Computed values

| Compound | Case | Functional | Remark | log k (base 10, k in s⁻¹) for the surface reaction from the adsorbed state at 250 °C |
|---|---|---|---|---|
| a-HfO₂ slab with 6.7 surface OH per nm² | reaction Hf(NMe2)4 → HfC8H24N4(H)* (in which the surface's O-H bond parts, with what it took from the surface in brackets; Hf(NMe2)4 = tetrakis(dimethylamido)hafnium) at a full inhibitor layer of FC6H4NH2 (bound by FC6H4NH2 + OH* → C6H5NF* + H2O; 3.3 per nm²), less one molecule per cell,, 1.19 nm² cell, gas at 10 Pa | transition-state theory on rev-vdW-DF2//r²SCAN+rVV10 | not checked against measurements; from a constrained structure, not a true saddle; one patch of a glass that a learned potential made; with estimated vibrations | 10.4 |